## InAl4P5 [I-4]
r2SCAN+rVV10 results
modulus of rigidity: 47 GPa
E-modulus: 120 GPa

## monoclinic Tl2La2Ag4ThTe8 [C2/m]
r2SCAN results
modulus of rigidity: 15 GPa
E-modulus: 37 GPa

## rhombohedral SnO [R3]
r2SCAN+rVV10 results
modulus of rigidity: 23 GPa
E-modulus: 57 GPa

## orthorhombic Lu3O4Br [Cmcm]
r2SCAN results
modulus of rigidity: 43 GPa
E-modulus: 116 GPa

## β-MoGe2 [I4/mmm]
r2SCAN results
modulus of rigidity: 152 GPa
E-modulus: 354 GPa

## Li5Pd4Pt [R-3m]
r2SCAN results
modulus of rigidity: 38 GPa
E-modulus: 102 GPa

## Zn12GaAl3Sb8Te10 [P1]
r2SCAN results
modulus of rigidity: 25 GPa
E-modulus: 64 GPa

## tetragonal Li2MgCdBi2 [P-4m2]
r2SCAN+rVV10 results
modulus of rigidity: 23 GPa
E-modulus: 57 GPa

## Mn2FeSi [F-43m]
r2SCAN results
modulus of rigidity: 100 GPa
E-modulus: 241 GPa

## NaBC [P63/mmc]
r2SCAN+rVV10 results
modulus of rigidity: 121 GPa
E-modulus: 285 GPa

## Ba3PtS2 [I4/mmm]
r2SCAN results
modulus of rigidity: 24 GPa
E-modulus: 60 GPa

## monoclinic Bi4Ni2O9 [P21/c]
r2SCAN+U results
modulus of rigidity: 56 GPa
E-modulus: 147 GPa

## MnRuSn [P4/nmm]
r2SCAN results
modulus of rigidity: 35 GPa
E-modulus: 94 GPa

## tetragonal TiMnCo4Ge2 [I41/amd]
r2SCAN results
modulus of rigidity: 106 GPa
E-modulus: 271 GPa

## tetragonal NH4In4IBr4 [P-4]
r2SCAN+rVV10 results
modulus of rigidity: 8.3 GPa
E-modulus: 21.5 GPa

## hexagonal LaZnSi [P-6m2]
PBEsol results
modulus of rigidity: 62 GPa
E-modulus: 148 GPa

## monoclinic Sb2TeO8 [P21/c]
r2SCAN+rVV10 results
modulus of rigidity: 98 GPa
E-modulus: 239 GPa

## BaTeF6 [P212121]
r2SCAN results
modulus of rigidity: 20 GPa
E-modulus: 51 GPa

## orthorhombic Na5NiO4 [Pbca]
r2SCAN+U results
modulus of rigidity: 29 GPa
E-modulus: 74 GPa

## rhombohedral AlCrF6 [R-3]
r2SCAN+U results
modulus of rigidity: 56 GPa
E-modulus: 117 GPa

## trigonal Tl2MgTe2 [P-3m1]
r2SCAN+rVV10 results
modulus of rigidity: 15 GPa
E-modulus: 37 GPa

## monoclinic Si3Te5Se [P21/c]
r2SCAN results
modulus of rigidity: 10 GPa
E-modulus: 24 GPa

## AcCd2Ga2 [I4/mmm]
r2SCAN results
modulus of rigidity: 45 GPa
E-modulus: 110 GPa

## cubic Mg3CdPo4 [P-43m]
r2SCAN+rVV10 results
modulus of rigidity: 11 GPa
E-modulus: 30 GPa

## orthorhombic Mo3Tc2Si3 [Ibam]
r2SCAN results
modulus of rigidity: 116 GPa
E-modulus: 303 GPa

## Pt16Sn16S15 [P1]
r2SCAN results
modulus of rigidity: 58 GPa
E-modulus: 150 GPa

## monoclinic Ti5C4H [C2/m]
r2SCAN results
modulus of rigidity: 164 GPa
E-modulus: 393 GPa

## Tl3GeO6 [Cmc21]
r2SCAN results
modulus of rigidity: 29 GPa
E-modulus: 81 GPa

## defect chalcopyrite HgAl2Te4
r2SCAN+rVV10 results
modulus of rigidity: 18 GPa
E-modulus: 47 GPa

## rhombohedral RhIrSe3 [R3c]
r2SCAN+rVV10 results
modulus of rigidity: 70 GPa
E-modulus: 181 GPa

## rhombohedral Cs4MgSb2 [R-3m]
r2SCAN+rVV10 results
modulus of rigidity: 4 GPa
E-modulus: 10 GPa

## orthorhombic Sn3Se2S [Pnma]
r2SCAN+rVV10 results
modulus of rigidity: 20 GPa
E-modulus: 49 GPa